First-principles data

- zinc-blende InSb [F-43m]: AM05 (remark: doubtful) Vickers hardness (empirical estimate) 3.173 GPa, longitudinal speed of sound in a polycrystal 3.543 km/s, transverse speed of sound in a polycrystal 1.947 km/s, elastic Debye temperature 196.7 K; vs expt.: Knoop hardness = 223 kgf/mm², or 2.19 GPa (zincblende, 300 K), longitudinal speed of sound = 3.8 km/s, transverse speed of sound = 1.91 km/s (293 K), Debye temperature = 202 K